Calculated properties

Q: What does MVS give for the (001) surface of NpS (neptunium monosulfide) [Fm3̄m, No. 225] (5.4 Å film)?
A: The magnetic moment is 2.0 Bohr magnetons per atom.

Task: estimate the r2SCAN meta-GGA result for the (100) surface of plutonium osmium silicide (PuOs₂Si₂) [I4/mmm, No. 139] (8.2 Å film).
Answer: mean density of states in a window of roughly ±0.2 eV centred on EF 0.991 states/eV per atom, spin polarisation near the Fermi level 39.88 % and largest atomic spin magnetic moment 5.180 μ_B

Q: What does r2SCAN meta-GGA give for Au₂Ca₂PSb [P3m1, No. 156]?
A: The cell parameter a is 4.475 Å and the lattice parameter c is 8.050 Å.

Task: estimate the r2SCAN meta-GGA result for the (010) surface of Zr6IrCu5 [Cmmm] (20.4 Å film) (remark: doubtful: the cells may differ in a second way, such as a distortion that only some of them made, so their differences needn't come from the stated change).
Answer: surface energy γ 1.7 J/m²